Q: What does PBEsol ΔSCF on r²SCAN+rVV10 geometries give for a Si atom (in Cl3Si; bonded to 3 Cl, and to Si of the surface) of reacted SiCl4 (split into Cl3Si (on Si and Ti) and Cl (on Ti)) on clean C54-TiSi₂(001) (coverage 0.64 per nm²) (remark: not checked against measurements; the thin slab distorts; the surface is metastable, as it has a lower form; other products may be lower)?
A: The XPS chemical shift of Si 2p3/2 vs. Si bonded to 4 Cl in SiCl₄(g) (adsorbate-free surface work function added) is -4.15 eV.

Q: What does r²SCAN ΔSCF on r²SCAN+rVV10 geometries give for a Si atom (in SiH3; bonded to 3 H, and to 2 Ta of the surface; one of 2 alike) of reacted Si2H6 (split into 2 × SiH3 (on Ta)) on bare cubic TaN(100), distorted (coverage 0.65 per nm²) (remark: not checked against measurements; the thin slab distorts; the surface is metastable, as it has a lower form; the slab is probably too thin, so it may be 0.4 eV off; other products may be lower)?
A: The Si 2p3/2 CLS (reference: Si bonded to 3 H and Si in Si₂H₆ gas, adsorbate-free surface WF added) is -3.15 eV, the initial-state contribution to the Si 2p3/2 core-level shift relative to Si bonded to 3 H and Si in gas-phase Si₂H₆ (work function of the adsorbate-free surface added) is -0.50 eV and the core-hole screening contribution to the Si 2p3/2 XPS shift from Si coordinated to 3 H and Si in Si₂H₆ vapor with the pre-adsorption surface work function added is -2.65 eV.

Task: estimate the r²SCAN ΔSCF on r²SCAN+rVV10 geometries result for a Si atom (in a molecule with no bond to the surface; bonded to 3 O and C) of intact adsorbed (3-aminopropyl)triethoxysilane on α-cristobalite SiO₂(101) surface with 4.9 single silanol groups per nm² (coverage 0.61 per nm²) (remark: not checked against measurements).
Answer: core-level Si 2p3/2 binding-energy shift (relative to Si bonded to 3 O and C in gaseous APTES) 0.38 eV, initial-state part of the Si 2p3/2 shift (relative to Si bonded to 3 O and C in gaseous APTES) 0.92 eV and final-state (screening) part of the Si 2p3/2 shift (relative to Si bonded to 3 O and C in gaseous APTES) -0.54 eV

Q: What does r²SCAN ΔSCF on r²SCAN+rVV10 geometries give for a Si atom (bonded to 3 C and Cl) of intact adsorbed SiMe3Cl on MgO(100) (clean surface) (coverage 0.71 per nm²) (remark: not checked against measurements; at best metastable, as a reacted form is lower)?
A: The Si 2p3/2 core-level shift with respect to Si bound to 3 C and Cl in gaseous trimethylchlorosilane is -0.45 eV, the initial-state part of the Si 2p3/2 shift (relative to Si bonded to 3 C and Cl in gaseous SiMe3Cl) is 0.41 eV and the final-state (screening) part of the Si 2p3/2 shift (relative to Si bonded to 3 C and Cl in gaseous SiMe3Cl) is -0.86 eV.